formula & space group & system & functional & result \\
\hline
CaVO2 & R-3m & temperature: 300, mass of: Ca, mass: 137.0 & Boltzmann equation in r2SCAN+U, with Ca's mass set to 137 & average phonon linewidth-to-frequency ratio at room temperature from the r2SCAN+U Boltzmann transport equation with the mass of one element modified 1.18 %; off-diagonal fraction of the phonon thermal conductivity at room temperature in an r2SCAN+U BTE calculation with the mass of one atomic species changed 0.59 %; relative contribution of four-phonon processes to the scattering of heat-carrying modes at room temperature, from the r²SCAN+U Boltzmann transport equation with the atomic mass of one element modified 5.0 %; κ-weighted median phonon MFP at room temperature with mass substitution on one element (Boltzmann transport, r2SCAN with Hubbard U) 63.3 nm \\
Ti₅Mn₇ & P-3m1 & spin polarisation off & r²SCAN & mass density 6.69 g cm⁻³; cohesive energy 3.82 eV atom⁻¹; density of states at the Fermi level 1.212 per eV per atom \\